Ba1 Tl2 (P6_3/mmc, no. 194), r2SCAN structure
functional: DFT-PBEsol
product of bulk resistivity and electron mean free path for current along a, with constant mean free path: 70.5 ×10⁻¹⁶ Ω m²
ρ₀λ product along c (constant mean free path approximation): 84.1 ×10⁻¹⁶ Ω m²
resistivity times electron mean free path (same λ for all states, from the directional mean of the conductivity): 74.5 ×10⁻¹⁶ Ω m²